Calculated properties

[PET-MAD-S 1.6 (machine-learned potential)] Ga5In3Sb5As3 (No. 25), +1.5% (100) biaxial strain: volume = 29 Å³/atom
[rVV10] C10H10O4S2 (No. 2): hole mass (harmonic mean over directions) = 1.522 m_e
[PBEsol] In3ScS6 (No. 148): hole mass (harmonic mean over directions) = 0.877 m_e
[HSE06+D3] C28H10F8Te4 (P21/c): mean electron effective mass = 2.49 m_e
[PBEsol] Cu6AgNi (No. 25), -1% (010) biaxial strain: density of states within about 0.2 eV of the Fermi level = 0.413 states/eV per atom, energy relative to the unstrained cell = 2.536 meV/atom, mean in-plane stress, positive in tension = -3.460 GPa
[PBEsol] IrNaCs2Cl6 (No. 225), at the lattice parameters of Cs2AgIrCl6: hole mass (harmonic mean over directions) = 2.374 m_e
[MACE-MPA-0 (machine-learned potential)] Ga2AlCo2 (No. 164): bulk modulus = 122 GPa
[HSE06] ZnCaSrP2 (No. 36), -1% (001) biaxial strain: calculated smallest direct gap = 1.906 eV, energy relative to the unstrained cell = 1.826 meV/atom, mean in-plane stress, positive in tension = -1.188 GPa